HISS run on VNICl3, sulfur dopant on a chlorine site (site 3 of 3) in a sheet, S doping level: 16.7% finished: calculated gap between filled and empty levels = 0.000 eV
HSE06+D3(BJ) run on ordered InSe0.875S0.125 (P3m1), neutral selenium vacancy (site 2 of 7), cell size N_atoms = 48 finished: calculated widest gap near the Fermi level = 0.966 eV, calculated gap between filled and empty levels = 0.966 eV
optB88-vdW run on TiSnS3Se (Imm2), (110) facet, film 15.1 angstroms in thickness finished: electron affinity = 5.75 eV
mBEEF run on inverse Heusler Fe2CoSi (F-43m) finished: density of states within about 0.4 eV of the Fermi level = 0.417 states/eV per atom, spin polarisation near the Fermi level = 32.93 %, largest spin moment on one atom = 2.768 μB